DFT results

Q: What does r²SCAN+rVV10 give for olivine-type CaYGaO4 (space group Pnma, #62)?
A: The formation energy is -3.15 eV atom⁻¹.

Task: estimate the DFT-r2SCAN result for orthorhombic ScSbO3 (space group Pnma, #62).
Answer: formation energy -2.48 eV atom⁻¹

Task: estimate the DFT-r2SCAN result for cubic Ti3SnC (space group Pm-3m, #221).
Answer: formation energy -0.65 eV atom⁻¹

Q: What does r²SCAN+rVV10 give for orthorhombic RhAsSe (space group Pca21, #29)?
A: The formation energy is -0.68 eV atom⁻¹.

Q: What does DFT-r2SCAN give for tetragonal Sr4GeS2 (space group I41/amd, #141)?
A: The formation energy is -1.60 eV atom⁻¹.

Q: What does r²SCAN+rVV10 give for pyrite-type RhSe2 (space group Pa-3)?
A: The formation energy is -0.48 eV atom⁻¹.

Q: What does DFT-r2SCAN give for tetragonal NaHfTaV2Ge2O (space group P4/nmm, #129)?
A: The formation energy is -0.99 eV atom⁻¹.

Task: estimate the DFT-r2SCAN result for monoclinic Sc2ReSi2 (space group C2/m, #12).
Answer: formation energy -0.73 eV atom⁻¹

Task: estimate the DFT-r2SCAN result for AgPb2Nb3O10 (space group I41/amd).
Answer: formation energy -2.30 eV atom⁻¹

Task: estimate the DFT-r2SCAN result for orthorhombic La2IrO6 (space group P212121, #19).
Answer: formation energy -2.49 eV atom⁻¹

Q: What does r²SCAN+rVV10 give for rhombohedral NaSc6RhI12 (space group R-3, #148)?
A: The formation energy is -1.32 eV atom⁻¹.

Q: What does r²SCAN+rVV10 give for tetragonal Sc2BiO (space group P4/nmm, #129)?
A: The formation energy is -2.05 eV atom⁻¹.

Q: What does r²SCAN+rVV10 give for Sr3Th6Sn2Bi3Sb4 (space group P31m)?
A: The formation energy is -1.01 eV atom⁻¹.

Task: estimate the DFT-r2SCAN result for hexagonal CaNb3O6 (space group P6322, #182).
Answer: formation energy -2.85 eV atom⁻¹

Q: What does DFT-HSE06 give for CaCdO2 (space group R-3m)?
A: The formation energy is -2.03 eV atom⁻¹.

Task: estimate the DFT-r2SCAN result for tetragonal ThMo2O8 (space group I4/m, #87).
Answer: formation energy -2.69 eV atom⁻¹
Experiment gives ThMo2O8 (phase not stated) a formation enthalpy of -2742.2 kJ/mol (298.15 K, solution calorimetry).